tetragonal HfZr₅N₆ (P4/mmm) was studied in PET-OMat-S (machine-learned potential), where its arithmetic mean of the Voigt and Reuss shear moduli equals 128.9 GPa, its E_VRH equals 327.8 GPa, its elastic stiffness coefficient c11 equals 404.6 GPa, its elastic stiffness coefficient c12 equals 199.3 GPa, its elastic stiffness coefficient c13 equals 116.9 GPa and its elastic stiffness coefficient c33 equals 473.8 GPa. Within MACE-MPA-0 (machine-learned potential), tetragonal BaNi₂Si₂N (I4/mmm) is found to have an arithmetic mean of the Voigt and Reuss shear moduli of 52.78 GPa, an E_VRH of 133.8 GPa, an elastic stiffness coefficient c11 of 159.5 GPa, an elastic stiffness coefficient c12 of 49.73 GPa, an elastic stiffness coefficient c13 of 67.49 GPa and an elastic stiffness coefficient c33 of 180.0 GPa.